Calculated properties

## Al$_{0.125}$Ga$_{0.875}$N–AlN heterointerface, pseudomorphic on GaN(0001)
HSE06 + spin-orbit coupling results
remark: this method failed a lab check: barrier for holes
band offset VBM(first layer) − VBM(second layer): 0.400 eV

## β-Al$_{0.5}$Ga$_{1.5}$O$_{3}$–β-AlGaO$_{3}$ heterointerface, pseudomorphic on β-Ga$_{2}$O$_{3}$(010)
a dielectric-dependent hybrid + spin-orbit coupling results
remark: this method failed a lab check: barrier for holes
band offset VBM(first layer) − VBM(second layer): 0.0777 eV

## Ge–Al$_{0.375}$Ga$_{0.625}$As heterointerface, pseudomorphic on GaAs(110)
HSE06 + spin-orbit coupling results
band offset VBM(first layer) − VBM(second layer): 0.841 eV
calculated band gap E$_{g}$ of the first layer: 0.711 eV
calculated band gap E$_{g}$ of the second layer: 1.81 eV

## InP0.875Sb0.125/GaAs0.3125Sb0.6875 on InP0.625Sb0.375(110)
HSE06 + spin-orbit coupling results
band offset VBM(first layer) − VBM(second layer): -0.619 eV
calculated band gap E$_{g}$ of the first layer: 0.546 eV

## Al$_{0.3125}$Ga$_{0.6875}$As$_{0.6875}$P$_{0.3125}$–In$_{0.5}$Al$_{0.5}$As$_{0.25}$P$_{0.75}$ heterointerface, pseudomorphic on In$_{0.5}$Al$_{0.5}$As$_{0.25}$P$_{0.75}$(001)
HSE06 + spin-orbit coupling results
band offset VBM(first layer) − VBM(second layer): 0.436 eV
calculated band gap E$_{g}$ of the first layer: 1.70 eV
calculated band gap E$_{g}$ of the second layer: 2.10 eV

## GaN–Al$_{0.3125}$Ga$_{0.6875}$N heterointerface, pseudomorphic on Al$_{0.5}$Ga$_{0.5}$N(10−10)
HSE06 + spin-orbit coupling results
remark: this method failed a lab check: barrier for holes
band offset VBM(first layer) − VBM(second layer): 0.281 eV

## PbHfO$_{3}$–CaHfO$_{3}$ heterointerface, pseudomorphic on CaHfO$_{3}$(001)
a dielectric-dependent hybrid + spin-orbit coupling results
band offset VBM(first layer) − VBM(second layer): 1.09 eV
calculated band gap E$_{g}$ of the first layer: 3.05 eV
calculated band gap E$_{g}$ of the second layer: 6.70 eV

## PbSnO$_{3}$–Sr$_{0.5}$Pb$_{0.5}$SnO$_{3}$ heterointerface, pseudomorphic on Ba$_{0.5}$Ca$_{0.5}$HfO$_{3}$(001)
a dielectric-dependent hybrid + spin-orbit coupling results
band offset VBM(first layer) − VBM(second layer): 0.138 eV
calculated band gap E$_{g}$ of the first layer: 3.02 eV
calculated band gap E$_{g}$ of the second layer: 3.24 eV

## Ge–CdS heterointerface, pseudomorphic on Ge$_{0.90625}$Sn$_{0.09375}$(110)
HSE06 + spin-orbit coupling results
band offset VBM(first layer) − VBM(second layer): 1.88 eV
calculated band gap E$_{g}$ of the first layer: 0.442 eV
calculated band gap E$_{g}$ of the second layer: 2.07 eV
experiment: the interface of Ge with CdS: valence band offset 1.75 eV (Ge's edge is the higher, (10-10) face, no intralayer, Ge overlayer on CdS, photoemission)

## ZnS/AlP0.9375Sb0.0625 on ZnS(110)
HSE06 + spin-orbit coupling results
band offset VBM(first layer) − VBM(second layer): -1.22 eV
calculated band gap E$_{g}$ of the first layer: 3.39 eV
calculated band gap E$_{g}$ of the second layer: 1.51 eV

## β-In0.25Ga1.75O3/β-Al0.5In0.25Ga1.25O3 on β-In0.25Ga1.75O3(−201)
a dielectric-dependent hybrid + spin-orbit coupling results
remark: this method failed a lab check: barrier for holes
band offset VBM(first layer) − VBM(second layer): -0.0599 eV

## In$_{0.0625}$Al$_{0.5}$Ga$_{0.4375}$N–GaN heterointerface, pseudomorphic on GaN(0001)
HSE06 + spin-orbit coupling results
remark: this method failed a lab check: barrier for holes
band offset VBM(first layer) − VBM(second layer): -0.217 eV